Computed values

At the r2SCAN shifted to the HSE06 gap level, Ag3OF2 (C2/m) shows an α at 589 nm (direct transitions only) of 42 per μm.

At the r2SCAN+rVV10 level, HgSbAs (P3m1) shows a Vzz(Hg) of -8.85 ×10²¹ V/m², a Hg quadrupolar asymmetry parameter ηQ of 0.00, a magnitude of e²qQ/h at the Hg site of 82.8 MHz and a highest NQR transition frequency for Hg of 41.4 MHz.

At the DFT-r2SCAN level, FeCo2Ga4 (I4/mmm) shows a CIELAB a* of 3 and a C*ab of 3.

According to DFT-HSE06, an O monovacancy (V_O) in WCoLa3O6S3 (P63/m) has an E(1+/2+) - E_VBM of 0.82 eV and an E_CBM - E(1+/2+) of 1.16 eV.